Calculated properties

Task: estimate the PBEsol result for GaHf₂Zn₃ (space group R3̄m, #166).
Answer: lowest zone-centre optic mode frequency (negative when imaginary) 91.32 1/cm, phonon contribution to the basal-plane electrical resistivity at 300 K 34.38 μΩ cm, phonon contribution to the c-axis resistivity at 300 K 33.22 μΩ cm, electron-phonon interaction constant lambda 0.386 and mean free path l_e of conduction electrons at 300 K 4.083 nm

Q: What does r²SCAN give for In₃N₂PY₆ (space group C2/m, #12)?
A: The density is 5.691 g/cm^3, the average nearest-neighbor distance ⟨d_NN⟩ is 2.672 angstrom, the length of lattice vector a is 6.328 angstrom, the unit-cell parameter b is 10.97 angstrom, the c is 8.159 angstrom and the conventional-cell β is 105.1 °.

Q: What does r2SCAN+D3(BJ) give for Li2NaTaS4 (space group P-42m) (remark: without LO-TO splitting)?
A: The top zone-centre optical mode is 465 1/cm.

Task: estimate the r²SCAN result for Cl₂I₄Rb₂Zr (space group C2/m, #12).
Answer: enthalpy of formation -1.79 eV per atom

Q: What does LDA give for Rh2O3(II)-type In₂O₃?
A: The computed energy gap is 0.91 eV.
Experimentally, In2O3 (Ia-3) has an optical gap of 3.7 eV.

Q: What does PET-OMat-S (machine-learned potential) give for LaLi₂NaP₂ (space group P3̄m1, #164)?
A: The VRH shear modulus G is 41.07 GPa, the Young's modulus (Voigt–Reuss–Hill average) is 96.53 GPa, the C11 is 116.4 GPa, the C12 is 26.06 GPa, the C13 is 24.21 GPa and the C33 is 74.11 GPa.

Q: What does HSE06 give for ordered Ge₀.₅Si₀.₅O₂ (space group Cmmm, #65) (under 3 GPa)?
A: The computed energy gap is 5.42 eV.

Task: estimate the HSE06 result for HfSi₄Ti₂W (space group Pm, #6).
Answer: computed energy gap 0.00 eV

Q: What does vdW-DF-cx give for F₆YZr (space group Fm3̄m, #225) (+1.5% axial strain in the [110] direction)?
A: The density of states N(E) averaged over approximately E_F ± 0.2 eV is 0.856 states/eV per atom, the total energy per atom referenced to zero strain is 0.012 meV atom⁻¹ and the uniaxial stress σ (positive in tension) is -0.023 GPa.

Task: estimate the SevenNet-l3i5 (machine-learned potential) result for Au₂LaZn₃ (space group P6/mmm, #191).
Answer: enthalpy of formation -0.52 eV per atom

Task: estimate the r²SCAN result for IrRbTe₂ (space group P6₃/mmc, #194).
Answer: harmonic average of the effective mass of holes over crystal directions 1.256 m_0

Task: estimate the r2SCAN+rVV10 result for CdCl₆NaRbSn (space group R3, #146).
Answer: harmonic average of the effective mass of holes over crystal directions 1.187 m_0

Task: estimate the r²SCAN result for CsLiNaP (space group R3m, #160).
Answer: enthalpy of formation -0.49 eV per atom

Task: estimate the MACE-MPA-0 (machine-learned potential) result for Mg2Cd4S3Se3 (space group Cm).
Answer: bulk modulus B_0 62 GPa

Task: estimate the HSE06 result for Hg₃S₅Se₃Zn₅ (space group P3m1, #156) ((0001) plane strained biaxially by +2.4%).
Answer: volume per atom 24.0 Å³/atom

Q: What does PBEsol give for As₂NbP₂W (space group Cm, #8)?
A: The density of states N(E) averaged over approximately E_F ± 0.2 eV is 0.403 states/eV per atom, the VRH shear modulus G is 103.2 GPa, the Young's modulus (Voigt–Reuss–Hill average) is 256.4 GPa, the Poisson's ratio (Voigt–Reuss–Hill average) is 0.243, the longitudinal wave velocity of the polycrystalline aggregate is 6.013 km/s and the shear sound speed (polycrystalline) is 3.506 km/s.